First-principles data

rocksalt protactinium carbide | r2SCAN+rVV10 | calculated band gap 0.00 eV
tetragonal Sn13O24 (space group P4_2/m, No. 84), gap: G0W0, wavelength: 589, thickness: 500 | r2SCAN meta-GGA | calculated Kane energy at the minimum direct band gap 0.00 eV
tetragonal SrCaTi2Pd4Sb4 (space group I-4, No. 82) | r2SCAN meta-GGA | formation energy per atom -0.80 eV per atom
Cr2SnO4 (space group R-3m) | r2SCAN+U | formation energy per atom -1.93 eV per atom
EuTa2WS6 (space group P-6) | r2SCAN meta-GGA (remark: the magnetic order is undecided) | maximum atomic magnetic moment μ_max 6.81 μB | volume magnetization μ0M 0.39 T | energy gain of the FM state over the most stable alternative spin configuration 1 meV per magnetic atom
cubic ordered W0.75Mo0.25 (space group Fm-3m, No. 225) | r2SCAN meta-GGA | root mean square Fermi velocity 8.75 10⁵ m/s | ωp,a 7.18 eV | plasma frequency along the b axis 7.18 eV | plasma energy along the c direction 7.18 eV
hexagonal BaAlGe (space group P-6m2, No. 187) | r2SCAN+rVV10 | modulus of rigidity (G) 39 GPa | elastic modulus 93 GPa
La2Se3O9 (space group P-1), temperature: 300 | Boltzmann equation in PET-MAD, on a structure that the potential relaxed and DFT didn't | isotropic average of the lattice thermal conductivity κl at room temperature from MLP-based BTE calculations 1.27 W/m·K | highest principal lattice thermal conductivity at room temperature from the Peierls–Boltzmann equation with a machine-learned force field 1.42 W/m·K | lattice thermal conductivity along the least conductive direction at room temperature (BTE, machine-learned potential) 1.09 W/m·K | κL anisotropy (max/min) at room temperature from the phonon BTE with an ML potential 1.30 | mean phonon thermal conductivity κph at room temperature for isotopically pure material (Boltzmann transport, machine-learned force field) 1.28 W/m·K | average fractional linewidth Γ/ω at room temperature from the phonon BTE with an ML potential 3.70 %
tetragonal HfZrRuTe (space group P4/nmm, No. 129) | r2SCAN meta-GGA | volume 19.9 Å³/atom
NaTaWO6 (space group P3) | r2SCANh (remark: without LO-TO splitting) | highest optical phonon frequency at Γ 864 cm^-1
cubic Os4AlSi3 (space group Im-3m, No. 229), (321) surface plane | DFT (PBEsol) | E_surf 2.57 J/m2
trigonal Li6Zn2In4Ga8Se12S5 (space group P-3m1, No. 164) | HSE06 hybrid DFT | calculated band gap 1.27 eV
CrSi2-type WAl2 (space group P6222) | r2SCAN meta-GGA | net magnetization 0.00 Bohr magnetons per atom
rhombohedral DyNi3Al9 (space group R32, No. 155), (01-12) surface plane, no spin | r2SCAN meta-GGA | E_surf 1.81 J/m2
tetragonal BaAl2Ge2 (space group I4/mmm, No. 139) | r2SCAN meta-GGA | density 4.70 g/cm3 | energy relative to competing phases 11 meV per atom | cohesive energy 3.88 eV per atom | DOS at EF 0.19 per eV per atom
monoclinic Ca4ZrN3 (space group P2_1/m, No. 11) | r2SCAN meta-GGA | net magnetization 0.00 Bohr magnetons per atom
Ti3TaN4 (space group Pm-3m) | Ziman's formula (on r2SCAN's electron-phonon coupling, with PBEsol's spin-orbit correction) | temperature coefficient of the phonon-limited resistivity at room temperature (r2SCAN, with any spin-orbit correction) 0.393 % per K
orthorhombic CaLa(O2)2F (space group Pnma, No. 62) | HSE06 hybrid DFT | calculated smallest valence-to-conduction band separation at the same k-point 5.08 eV
monoclinic Cd2NiO4 (space group C2/m, No. 12), temperature: 600, bands: hse06, carriers: holes, doping: 19 | phonons at Γ and the response to a field (r2SCAN+U) | static relative permittivity supplied to AMSET 15.2 | effective polar phonon energy 32 meV
orthorhombic La3BiS6 (space group Pmn2_1, No. 31) | r2SCAN meta-GGA | compression modulus 70 GPa
monoclinic Ti3CN2 (space group C2/m, No. 12) | r2SCAN meta-GGA | ρ(300 K) 16.3 μΩ-cm
tetragonal MgIr8Al7 (space group P4/mmm, No. 123) | Ziman's formula (on r2SCAN's electron-phonon coupling, with PBEsol's spin-orbit correction) | temperature coefficient of the phonon-limited resistivity at room temperature (r2SCAN, with any spin-orbit correction) 0.404 % per K
trigonal Pt3Al5Ge (space group P3m1, No. 156) | r2SCAN meta-GGA | density 8.53 g/cm3 | energy relative to competing phases 47 meV per atom | cohesive energy 5.20 eV per atom | DOS at EF 0.34 per eV per atom
hexagonal Ba4Al6O13 (space group P6_3mc, No. 186) | r2SCAN meta-GGA | volume 17.5 Å³/atom
monoclinic Sr2AgInP2H2 (space group P2_1/m, No. 11) | r2SCAN meta-GGA | volume 19.8 Å³/atom
layered perovskite lanthanum dititanate (space group P2_1, No. 4), temperature: 300 | HSE06 hybrid DFT | HSE06 κph(300 K) along the crystallographic c axis from the Peierls–Boltzmann equation 1.11 W/m·K
hexagonal yttrium sulfofluoride (space group P-6m2, No. 187) | DD-RSH-CAM with spin-orbit coupling | calculated DD-RSH-CAM Eg(min. direct) − Eg(fundamental) 0.00 eV
hexagonal Ta2Mo4C3N3 (space group P-62m, No. 189), spin-orbit: if heavy | Ziman's formula (on r2SCAN's electron-phonon coupling, with PBEsol's spin-orbit correction) | temperature coefficient of the phonon-limited resistivity at room temperature (r2SCAN, with any spin-orbit correction) 0.455 % per K
cubic RbSrBiO3 (space group P2_13, No. 198) | r2SCAN meta-GGA | net magnetization 0.00 Bohr magnetons per atom
tetragonal HfZrCu (space group P4/nmm, No. 129) | r2SCAN meta-GGA | volume 18.9 Å³/atom
Ti4TaN5 (space group I4/m), spin-orbit: if heavy | derived from Eliashberg theory (on r2SCAN's linear response, with PBEsol's spin-orbit correction) | depairing current density Jd of the defect-free crystal 233 MA/cm²
hexagonal TbBeGe (space group P6_3/mmc, No. 194) | r2SCAN meta-GGA | ρ(300 K) for 8 nm × 8 nm wire from r2SCAN 33.8 μΩ-cm